Computed values

K2ScBiTe4 [P2/m, #10], point defect Pb_Bi, 1 out of 4 / r2SCAN+rVV10 / computed maximum bandgap in the neighbourhood of the Fermi energy 1.540 eV / computed HOMO-LUMO gap 0.000 eV
MgCd2HgTe4 [Amm2, #38] / DFT-HSE06 / computed maximum bandgap in the neighbourhood of the Fermi energy 1.188 eV / computed HOMO-LUMO gap 1.188 eV
CaPbHf2O6 [Imm2, #44], neutral point defect V_O (site 1 of 3), supercell of 40 atoms / DD-RSH-CAM / computed maximum bandgap in the neighbourhood of the Fermi energy 2.418 eV / computed HOMO-LUMO gap 2.388 eV
ordered AlAs0.6Sb0.4 [R3m, #160], neutral point defect Al_Sb (site 2 of 2), supercell of 40 atoms / DFT-HSE06 (remark: doubtful) / computed maximum bandgap in the neighbourhood of the Fermi energy 0.375 eV
Cd6STe5 [C222, #21], point defect As_Te (site 1 of 3), 1 out of 20 / DFT-PBEsol / computed maximum bandgap in the neighbourhood of the Fermi energy 0.550 eV / computed HOMO-LUMO gap 0.000 eV
ordered PbS0.625Se0.375 [Pm, #6] / DFT-HSE06 / computed maximum bandgap in the neighbourhood of the Fermi energy 0.838 eV / computed HOMO-LUMO gap 0.838 eV
CaP4 [P2_1/c, #14] / sX-LDA / computed maximum bandgap in the neighbourhood of the Fermi energy 0.699 eV / computed HOMO-LUMO gap 0.699 eV
SrCoAsO6 [P312], neutral Co interstitial, 27-atom cell / HISS / computed maximum bandgap in the neighbourhood of the Fermi energy 3.860 eV / computed HOMO-LUMO gap 3.860 eV / net spin magnetization integrated over the cell 3 μ_B / maximum site-projected spin moment 0.955 μ_B